Calculated properties

When the point defect Mg_Au in CaYAuSeTe2 (Cmcm) (on 1 of 6 sublattice sites) is calculated with DFT (PBEsol), the energy of substitution is -0.7 eV. We ran BLYP on Ca substituting for Ag (site 2 of 2) in 4H-Ag (P63/mmc) (1 in 36) (remark: doubtful: it includes the strain energy of another functional's geometry) and found that its energy of substitution is -1.2 eV. When Pt substituting for Ge in chalcopyrite CdGeAs2 (I-42d) (1 in 8) is calculated with hybrid DFT (HSE06), the energy of substitution is 1.2 eV. We ran DFT (PBEsol) on the point defect Cd_Pd in Pd2AuAl (P4/mmm) (on 1 of 16 sublattice sites) (remark: doubtful) and found that its energy of substitution is 1.2 eV. We ran r2SCAN+SOC on the point defect Pb_V in A15 V3Ir (Pm-3n) (on 1 of 24 sublattice sites) and found that its energy of substitution is 2.9 eV. We ran SevenNet-0 (machine-learned potential) on the point defect As_N (next to 2 Al, 3 In and 1 Sc) in ordered Sc0.25In0.5Al0.25N (P2/m) (on 1 of 16 sublattice sites) and found that its energy of substitution is 2.7 eV. When the point defect Al_B in Rb2B2Se7 (P-1) (on 1 of 8 sublattice sites) is calculated with hybrid DFT (HSE06), the energy of substitution is -1.7 eV. When P substituting for Te (site 5 of 5) in La2Te5 (P21/m) (1 in 20) is calculated with rVV10 (remark: doubtful: it relaxed to a cell whose proportions differ from the given one's by over 8%), the energy of substitution is 1.0 eV. We ran DFT (PBEsol) on the point defect Zr_Ba in rhombohedral BaBiO3 (R-3) (on 1 of 8 sublattice sites) and found that its energy of substitution is -1.7 eV. We ran rev-vdW-DF2 on the point defect Mo_Ti (site 1 of 3) in ordered Hf0.5Ti1.5CN (P4mm) (on 1 of 12 sublattice sites) (remark: doubtful: it includes the strain energy of another functional's geometry) and found that its energy of substitution is 2.9 eV. When the point defect Al_Ga in Zr2InGa2 (P4/mbm) (on 1 of 12 sublattice sites) is calculated with hybrid DFT (HSE06) (remark: doubtful: it includes the strain energy of another functional's geometry), the energy of substitution is 0.3 eV. We ran DFT-LDA on Cl substituting for S (site 2 of 4) in ZrSn3S6Te2 (Cm) (1 in 12) and found that its energy of substitution is -0.7 eV. We ran DFT (r2SCAN) on the point defect Cd_In (site 1 of 2) in Mg12AuIn3 (P4/mmm) (on 1 of 6 sublattice sites) and found that its energy of substitution is 0.3 eV. We ran DFT (PBEsol) on the point defect Cl_O (site 1 of 3) in CdGa2O4 (Ama2) (on 1 of 24 sublattice sites) and found that its energy of substitution is 1.7 eV. When a vanadium atom occupying a Nb lattice site in Li2NbO3 (C2/m) (on 1 of 6 sublattice sites) is calculated with DFT (r2SCAN), the energy of substitution is -0.2 eV. We ran LAK on a vanadium atom occupying a Sc lattice site in AlB2-type ScB2 (P6/mmm) (on 1 of 8 sublattice sites) (remark: doubtful: it includes the strain energy of another functional's geometry) and found that its energy of substitution is 0.2 eV. When Cl substituting for Se (next to 3 Zr) in ZrPtSe2Te2 (P3m1) (1 in 8) is calculated with MACE-MPA-0 (machine-learned potential) (remark: doubtful: it includes the strain energy of another functional's geometry), the energy of substitution is -0.5 eV. When the point defect Na_Ti in ordered Zr0.5Ti0.5Te2 (P2/m) (on 1 of 4 sublattice sites) is calculated with DFT-LDA (remark: doubtful: it includes the strain energy of another functional's geometry), the energy of substitution is 2.0 eV. When the point defect Zr_La in Na2LaBiTe4 (P2/m) (on 1 of 4 sublattice sites) is calculated with DFT (PBEsol), the energy of substitution is 2.2 eV. We ran SevenNet-0 (machine-learned potential) on Rh substituting for Zn in orthorhombic ZnSiN2 (Pna21) (1 in 8) and found that its energy of substitution is 2.2 eV. When the point defect K_Y in monoclinic YNbO4 (on 1 of 4 sublattice sites) is calculated with DFT (PBEsol), the energy of substitution is 9.9 eV. We ran DFT (PBEsol) on the point defect Ga_Al in antiperovskite Y3AlC (on 1 of 8 sublattice sites) and found that its energy of substitution is -0.3 eV. When the point defect Cu_Rh (next to 1 P) in ordered RhNiAs0.5P0.5 (P4mm) (on 1 of 8 sublattice sites) is calculated with DFT (PBEsol), the energy of substitution is 1.7 eV. We ran PET-OMat-S (machine-learned potential) on the point defect Ca_Zn (site 2 of 2) in 4H-ZnS (on 1 of 16 sublattice sites) and found that its energy of substitution is -1.5 eV.